DFT results

* O-doped Ru (10-11) grain boundary (dopant at interstitial position 1, cell enlarged 2-fold): r2SCAN meta-GGA segregation energy per defect -0.85 eV, boundary energy 0.0600 J/m², excess volume 0.315 Å, specific resistance 0.577 fΩ m²
* a (31-40) grain boundary in Ru with S in hole 1: r2SCAN meta-GGA segregation energy per defect -2.56 eV, excess volume 0.537 Å
* a Σ5(310) grain boundary in Cu with O in hole 1 and O in hole 2 and O in hole 3: PET-MAD (a learned potential, grain ang: 16, relaxed ang: 11) segregation energy per defect -1.08 eV, excess volume 1.49 Å
* Ir Σ3(111) grain boundary with P substituted at the loose site (3× supercell): r2SCAN meta-GGA segregation energy per defect -0.3 eV, boundary energy -0.0700 J/m², excess volume 0.715 Å
* Cu Σ5(310) GB + S_i (site 1) + O_Cu (loose site): r2SCAN meta-GGA segregation energy per defect -1.00 eV, boundary energy -0.62 J/m², excess volume 1.50 Å, specific resistance 1.723 fΩ m²
* Co Σ11(113) grain boundary with N at interstitial site 1: r2SCAN meta-GGA segregation energy per defect -0.23 eV, boundary energy 0.19 J/m², excess volume 0.407 Å, specific resistance 0.914 fΩ m²
* W Σ5(310) GB with a vacancy at its small-volume site: r2SCAN meta-GGA segregation energy per defect -3.45 eV, excess volume 0.327 Å
* a Σ17(530) grain boundary in Cu with C in hole 1: r2SCAN meta-GGA segregation energy per defect -0.6 eV, boundary energy 0.68 J/m², excess volume 0.377 Å, specific resistance 0.374 fΩ m²
* a Σ5 twist (100) grain boundary in Cu with S in hole 3 and its tight atom taken out: r2SCAN (VASP, on a learned potential's structure, cutoff ev: 450, mesh ang: 32) segregation energy per defect -1.09 eV
* Σ5(310) grain boundary of Rh doped interstitially with B at site 1: r2SCAN meta-GGA segregation energy per defect -1.14 eV, boundary energy 0.69 J/m², excess volume 0.504 Å
* Σ11(113) coincidence-site-lattice boundary in iridium hosting nitrogen in interstitial cavity 1 (cell size ×2): LDA (VASP, on a learned potential's structure) segregation energy per defect 0.0800 eV, boundary energy 0.69 J/m²
* Σ3(111) rhodium grain boundary with sulfur segregated to interstitial site 1: LDA (VASP, on a learned potential's structure, grain ang: 16, mesh ang: 48, relaxed ang: 10) segregation energy per defect -0.33 eV
* a Σ3(112) grain boundary in W with C in hole 1, in a 2-fold cell: PET-MAD (a learned potential) segregation energy per defect -1.78 eV, excess volume 0.308 Å
* Σ = 5 (210) CSL boundary in Mo containing two vacancies, one each at the spacious site and the tight site: r2SCAN (VASP, on a learned potential's structure, cutoff ev: 450, mesh ang: 32, semicore: True) segregation energy per defect -2.34 eV, boundary energy 3.289 J/m²
* second variant of the (11-24) grain boundary in ruthenium with carbon occupying interstice 3: r2SCAN (VASP, on a learned potential's structure, cutoff ev: 450, mesh ang: 32, semicore: True) segregation energy per defect -1.26 eV, boundary energy 1.49 J/m²
* Cu Σ11(113) grain boundary with C at interstitial site 1, C substituted at the loose site and S substituted at the tight site in a 3-fold supercell: r2SCAN (VASP, on a learned potential's structure, cutoff ev: 450, mesh ang: 32) segregation energy per defect -0.73 eV